DFT results

compound, space group, functional, ΔE vs. R-3m order [meV/atom]
tetragonal CaMgS2, P4/mmm, PET-MAD-S 1.6 (machine-learned potential), 54.00
TaWC2, Fd-3m, PET-OMAD-S (machine-learned potential), 0.210